{"formula": "Mg(VO)₄(PO₄)₄", "sg": "P1, #1", "xc": "HSE06", "sizes of the largest moments within atomic spheres (V) [μB]": 0.73, "sizes of the largest moments within atomic spheres (O) [μB]": 0.10}
{"formula": "Na₂HI", "sg": "P4/nmm, #129", "xc": "r²SCAN", "theoretical least direct gap [eV]": 4.71, "theoretical band gap with spin-orbit coupling [eV]": 4.47}
{"formula": "Fe3Co", "sg": "P4/nmm", "xc": "r2SCAN with spin–orbit coupling", "orbital moments (spins along c, Co) [μB]": 0.066, "orbital moments (spins along a, Co) [μB]": 0.068}
{"formula": "Ni2RhPtSi2", "sg": "P4mm", "xc": "r²SCAN", "electrons per atom (filled shells, Si 3p)": 2.9, "band centre from the Fermi level (filled shells, Si 3p) [eV]": -4.83}
{"formula": "LaMgB₅O₁₀", "sg": "P2₁/c, #14", "xc": "r²SCAN", "bulk modulus [GPa]": 155}
{"formula": "LaNiO3", "sg": "Pm-3m", "xc": "r2SCAN+U", "states at the Fermi level [per eV per atom]": 0.11}
{"formula": "Rb2H7P3O9", "sg": "P-1", "xc": "r²SCAN", "gap slope with pressure [meV/GPa]": 206, "theoretical gap slope with log volume [eV]": -2.82, "theoretical least direct gap slope with log volume [eV]": -2.71, "hydrostatic bulk modulus [GPa]": 13.7}
{"formula": "SrCa₃Rh", "sg": "Pm-3m, #221", "xc": "r²SCAN", "absorption of a small sphere in water (400 to 700 nm) [μm²/μm³]": 37, "absorption of a small sphere in water (700 to 1350 nm) [μm²/μm³]": 8.5}
{"formula": "LiScVCl₆", "sg": "P-31c, #163", "xc": "r2SCAN+U", "electrons per atom (filled shells, Sc 3d)": 1.5, "electrons per atom (filled shells, V 3d)": 3.6, "band centre from the valence band top (filled shells, V 3d) [eV]": -0.88, "electrons per atom (filled shells, Cl 3p)": 5.5, "band centre from the valence band top (filled shells, Cl 3p) [eV]": -3.59}
{"formula": "Ba₃Nb₂O₇", "sg": "I4/mmm, #139", "xc": "r²SCAN", "interband ε2 (0.5 eV)": 3.3, "interband ε2 (0.75 eV)": 7.4, "interband ε2 (1 eV)": 16, "interband ε2 (1.25 eV)": 4.2, "interband ε2 (1.5 eV)": 0.96, "interband ε2 (2 eV)": 0.18}
{"formula": "CsRbCeF₆", "sg": "P-31c, #163", "xc": "HSE06", "theoretical least direct gap [eV]": 5.49, "theoretical band gap with spin-orbit coupling [eV]": 5.27, "theoretical least direct gap with spin-orbit coupling [eV]": 5.27}
{"formula": "SrMgAu2Zn", "sg": "I-4m2", "xc": "r²SCAN", "unscreened plasma energy of free electrons [eV]": 5.32, "least unscreened plasma energy over polarisations [eV]": 4.83, "lowest plasmon [eV]": 8.34, "plasmonic quality −ε1/ε2 at 633 nm": 1.4, "sunlight absorbed by an opaque piece [%]": 27, "daylight through a 10 nm film [%]": 34}
{"formula": "HgSO₄·3H₂O", "sg": "Cc, #9", "xc": "r2SCAN+rVV10", "mean Bader charge (Hg) [e]": 1.24, "mean Bader charge (H) [e]": 0.65, "mean Bader charge (S) [e]": 4.07, "mean Bader charge (O) [e]": -1.31}
{"formula": "Sc₂CuAg₃", "sg": "P4mm, #99", "xc": "r²SCAN", "mean Bader basin volume (Sc) [Å³]": 11.2, "mean Bader basin volume (Cu) [Å³]": 18.1, "mean Bader basin volume (Ag) [Å³]": 21.8}
{"formula": "Sc₃AlTe₆", "sg": "Cmc2₁, #36", "xc": "r2SCAN+rVV10", "hole mass (along a) [m_e]": 0.23, "hole mass (along c) [m_e]": 1.1, "hole mass (along b) [m_e]": 3.0}
{"formula": "TlFeHfS₃", "sg": "Cmcm, #63", "xc": "r²SCAN", "electrons per atom (filled shells, Tl 6s)": 1.9, "band centre from the Fermi level (filled shells, Tl 6s) [eV]": -5.61, "electrons per atom (filled shells, Tl 6p)": 0.9, "electrons per atom (filled shells, Fe 3d)": 6.6, "band centre from the Fermi level (filled shells, Fe 3d) [eV]": -2.73, "electrons per atom (filled shells, Hf 5d)": 2.9}